ordered Zr₀.₅Ti₀.₅O₂ (I4̄m2) (biaxially strained by -3% in the (001) plane, cell otherwise fixed) was studied in DFT-PBEsol, where its lowest q = 0 optical phonon frequency ν_opt (minus sign if imaginary) equals -47.43 cm⁻¹.
Within hybrid DFT (HSE06), Al₂BiLaO₆ (P3̄m1) is found to have a theoretical energy band gap of 3.36 eV.
Tl₂SbBi (P4̄m2) was studied in SevenNet-l3i5 (machine-learned potential), where its V/N equals 41.5 Å³ per atom.
Within MACE-MPA-0 (machine-learned potential), ordered NbAs₀.₅P₀.₅ (Pc) (biaxially strained by +3% in the (001) plane) is found to have a strain energy E_s of 29.89 meV/atom and an average in-plane stress (σ_xx + σ_yy)/2 (tensile > 0) of 9.130 GPa.
ordered Nb₀.₄Ta₀.₆C (C2/m) was studied in PET-MAD-S 1.6 (machine-learned potential), where its lowest q = 0 optical phonon frequency ν_opt (minus sign if imaginary) equals 16.15 cm⁻¹.
Within DFT (LDA), AlB3P4 (Imm2) (remark: doubtful) is found to have a DOS within ~0.2 eV of E_F of 0.040 states/eV per atom.
Within rev-vdW-DF2, MoWSe2Te2 (P3m1) is found to have a calculated density of 8.364 g cm⁻³, an average nearest-neighbor distance of 2.614 Å, a cell parameter a of 3.418 Å, a c-axis lattice parameter of 13.59 Å and an average nearest-neighbor distance at the 6-coordinate Mo site of 2.638 Å.
Within DFT-PBEsol, GaAl3N4 (Pm) (Pm order with 38% unlike pairs) is found to have a V/N of 10.7 Å³ per atom.
ScGaAlN3 (P3m1) (+3.6% shear strain between [1-100] and [11-20]) was studied in hybrid DFT (HSE06), where its theoretical minimum vertical band gap equals 3.061 eV.
Zn₂AgAu (Fm3̄m) (biaxially strained by +2.4% in the (001) plane, cell otherwise fixed) was studied in DFT-PBE (remark: without LO-TO splitting), where its maximum zone-center phonon frequency (no LO-TO splitting) equals 144 cm⁻¹.
MoFeCo2P2 (P-62m) (+3% uniaxial strain along [0001], other dimensions held) was studied in DFT-PBE, where its average nearest-neighbor distance equals 2.246 Å, its minimum distance from P to its nearest neighbors equals 2.178 Å and its longest center-to-vertex distance in the P coordination polyhedron equals 2.619 Å.
Ce4AuPdCu2 (Pmmm) (at 1 GPa) was studied in DFT-PBE, where its DOS within ~0.2 eV of E_F equals 2.247 states/eV per atom.